DFT results

At the HSE level, a neutral Ni vacancy in Hf2NiSi2 (space group P4/mbm) (30-atom cell) shows a near-Fermi-level density of states (DOS, window half-width ≈ 0.4 eV) of 0.281 states/eV per atom.
At the r²SCAN level, tetragonal FeMnBaAs2 (space group I-4m2) shows a lattice parameter a of 4.165 Å and a unit-cell parameter c of 12.85 Å.
According to HSE, a neutral B-on-Fe antisite (next to 4 B, 1 Co, 3 Fe and 7 Ni) in orthorhombic Ni3CoFe4B4 (space group Amm2) (36-atom supercell) has a near-Fermi-level density of states (DOS, window half-width ≈ 0.4 eV) of 0.295 states/eV per atom, a spin polarization P close to the Fermi level of -23.81 %, a total magnetization of the cell of 35.8 Bohr magnetons and a maximum site-projected spin moment of 2.943 Bohr magnetons.
According to GGA-PBEsol, a (001) thin film of IrLaGe (thickness: approx. 10 Å, indexing: ordered cell, substitution: Y for outermost La) has a mean NN distance of 2.530 Å, a thickness d from the bottommost to the topmost atom of 8.294 Å and a substituent–host NN distance in the slab of 2.757 Å.
According to r²SCAN, the neutral Ba self-interstitial in hexagonal SnGa5Ba5 (space group P-6m2) (33-atom supercell) has a near-Fermi-level density of states (DOS, window half-width ≈ 0.4 eV) of 0.314 states/eV per atom.
According to GGA-PBEsol, a neutral missing Y atom in rhombohedral Co17Y2 (space group R-3m) (Co-rich limit, 38-atom supercell) has a formation energy of 4.36 eV.
At the GGA-PBEsol level, a substitutional Co impurity at the Al site (site 1 of 2) in D022 Al3Ti (substituted fraction x = 1/27) shows a substitution energy of 1.36 eV.
According to GGA-PBEsol, rhombohedral Fe8Sc3Mg (space group R3m) has a near-Fermi-level density of states (DOS, window half-width ≈ 0.4 eV) of 0.905 states/eV per atom, a spin polarization P close to the Fermi level of -2.32 % and a maximum site-projected spin moment of 1.607 Bohr magnetons.
At the GGA-PBEsol level, Sc substituting for Ge in Y5Ge3 (space group P63/mcm) (16.7% Sc) shows a near-Fermi-level density of states (DOS, window half-width ≈ 0.4 eV) of 0.899 states/eV per atom.
At the GGA-PBEsol level, orthorhombic IrLa3O7 (space group Cmcm) shows a theoretical band gap Eg of 0.00 eV.
At the r2SCAN+D3(BJ) level, a neutral missing vanadium atom (next to 1 S and 5 Se) in monoclinic V2Mo2S5Se3 (space group Pm) (24-atom supercell, referenced to the pure elements) (remark: doubtful: the cell, or its vacuum, may be too small for this result) shows a formation energy of 4.45 eV.
At the r²SCAN level, tetragonal AuPt3 (space group P4/mmm) shows a lattice parameter a of 2.802 Å and a unit-cell parameter c of 8.083 Å.
At the HSE level, rhombohedral La8As5S3 (space group R-3m) shows a compression modulus of 75 GPa.
At the GGA-PBEsol level, Ag2In3Sn2 (space group C2/m) (remark: without LO-TO splitting) shows a top zone-centre optical mode of 152 cm^-1.
At the GGA-PBEsol level, tetragonal Zn5SrBa4 (space group P4/mmm) shows a lowest Γ-point phonon frequency excluding acoustic modes (imaginary reported as negative) of 31.41 cm^-1.
At the HSE06+D3(BJ) level, the neutral Se self-interstitial in trigonal VWS3Se (space group P3m1) (36-atom supercell) shows a near-Fermi-level density of states (DOS, window half-width ≈ 0.4 eV) of 0.114 states/eV per atom, a spin polarization P close to the Fermi level of 8.96 %, a total magnetization of the cell of 6.103 Bohr magnetons and a maximum site-projected spin moment of 1.126 Bohr magnetons.